Computed values

According to scalar-relativistic PBE0, an isolated neutral Sc–Re atom pair (lowest electronic state found, relative to the separate atoms) (remark: not checked against measurements) has an interaction energy ΔE_int at 0.3 Å of 8889.3 eV, an interaction energy ΔE_int at 0.35 Å of 5938.2 eV, an interaction energy ΔE_int at 0.4 Å of 4067.8 eV, an interaction energy ΔE_int at 0.45 Å of 2845.4 eV, an interaction energy ΔE_int at 0.5 Å of 2040.8 eV and an interaction energy ΔE_int at 0.6 Å of 1120.4 eV.

According to scalar-relativistic CCSD(T), an isolated neutral Tc–Ag atom pair (lowest electronic state found, relative to the separate atoms) (remark: not checked against measurements) has an interaction energy ΔE_int at 0.4 Å of 5561.9 eV, an interaction energy ΔE_int at 0.5 Å of 2910.5 eV, an interaction energy ΔE_int at 0.6 Å of 1667.3 eV, an interaction energy ΔE_int at 0.7 Å of 974.2 eV, an interaction energy ΔE_int at 0.8 Å of 564.9 eV and an interaction energy ΔE_int at 0.9 Å of 335.8 eV.